| compound | case | method | remark | N(film)–Zr(electrode) contacts per unit interface area [per nm²] | smallest interatomic separation between film-side N and electrode-side Zr [angstrom] | average N–Zr contact length (N in the film, Zr in the electrode) [angstrom] | Al(film)–Zr(electrode) contacts per unit interface area [per nm²] | smallest interatomic separation between film-side Al and electrode-side Zr [angstrom] | average Al–Zr contact length (Al in the film, Zr in the electrode) [angstrom] |
|---|---|---|---|---|---|---|---|---|---|
| wurtzite-phase Al0.75Sc0.25N (0001) layer between two grounded Zr (0001) contacts | 8 cation planes thick, ordered alloy with zigzag chains of the rarer cation, hcp Zr strained to fit the film, single domain, at the interface that the polarization points toward | r2SCAN+rVV10 | not checked against measurements; an interface reacted | 2.8 | 2.63 | 2.63 | 25.1 | 2.93 | 3.03 |